Calculated properties

At the PET-MAD-S 1.6 (machine-learned potential) level, the zinc gallium tin oxide ZnGa2SnO6 [No. 146] (uniaxial strain ∥ [11-20]: +3%) shows a strain energy of 6.899 meV per atom and a uniaxial tensile stress (negative in compression) of 7.100 GPa.

According to r²SCAN, the scandium palladium antimonide ScPd2Sb [No. 225] has an average volume per atom of 18 Å^3/atom.

According to SevenNet-l3i5 (machine-learned potential), SrOsF6 [R-3] (remark: doubtful: the cell is unstable against strain in DFT) has a second-order elastic constant C11 of 65.34 GPa, a second-order elastic constant C12 of 42.32 GPa, a second-order elastic constant C13 of 29.23 GPa, a second-order elastic constant C33 of 93.77 GPa and a second-order elastic constant C44 of 10.17 GPa.

According to HLE17, PSF3 [No. 31] (under 8 GPa pressure) has a calculated smallest direct gap of 5.308 eV.

At the SCAN+rVV10 level, Al8Pb intermetallic [No. 139] shows an average volume per atom of 18 Å^3/atom.

At the LDA level, Br3F [No. 36] (remark: doubtful: it includes the strain energy of another functional's geometry) shows an E_f of -0.6 eV per atom.

At the rev-vdW-DF2 level, the hafnium titanium selenide Hf3TiSe8 [No. 166] (lattice fixed to that of Hf3TiS8) shows a second-order elastic constant C33 of 102.7 GPa, a second-order elastic constant C44 of 11.80 GPa and a νH of 0.330.

According to LDA, cubic Laves phase UAl2 (remark: doubtful) has a lowest optical phonon frequency at Γ (imaginary shown as negative) of 27.81 1/cm.

According to rev-vdW-DF2, Pt5Se9Te [No. 8] (uniaxial strain ∥ [001]: -3.6%) has a near-Fermi-level density of states (DOS, window half-width ≈ 0.4 eV) of 0.318 states/eV per atom, a strain energy of 6.107 meV per atom and a uniaxial tensile stress (negative in compression) of -2.516 GPa.

According to HSE, Rb3VSeTe3 [No. 160] (lattice fixed to that of Rb3NbSeTe3) has a me* of 1.24 mₑ.

At the GLLB-SC level, the magnesium lead zinc telluride Mg2PbZnTe4 [No. 6] (remark: doubtful) shows a hole conductivity effective mass (directional harmonic mean) of 0.415 mₑ.

At the r²SCAN level, Pd4Ag5 intermetallic [No. 71] ((100) biaxial strain, ε = +1.5%) shows an average volume per atom of 16 Å^3/atom.